First-principles data

Calculations on Y₃NaS₃TeSe (P6̄, no. 174) with PET-OMat-S (machine-learned potential) yield a volume of 38.8 Å³ per atom.

Calculations on the rhenium iron boride Re₁₃FeB₆ (P3m1, no. 156) with GGA-PBE yield a unit-cell edge length a of 7.470 Å and a cell parameter along the c axis of 4.932 Å.

Calculations on the aluminum tantalum oxide AlTaO₄ (Pbcn, no. 60) (under biaxial strain of -1% in the (100) plane) with GGA-PBE yield a strain energy Es of 2.725 meV atom⁻¹ and an avg. in-plane stress (+ = tension) of -4.001 GPa.

With GGA-PBE, we obtain for ordered InP₀.₅Sb₀.₅ (P4̄m2, no. 115) (remark: without LO-TO splitting) a top zone-centre optical mode of 261 cm⁻¹.